DFT results

Al4C5Zr2 (space group R-3m, no. 166) by DFT (PBEsol) -> a-axis lattice constant 3.331 angstrom, cell length c 40.83 angstrom
NNb8 (space group P4_2/mnm, no. 136), Ta(Nb) (14-fold site), sublattice concentration 1/32 by DFT (r2SCAN) -> a-axis lattice constant 9.604 angstrom, cell length c 3.263 angstrom, mean shortest interatomic distance from the doping site 2.068 angstrom, lattice volume change on a per-atom basis 0.006 %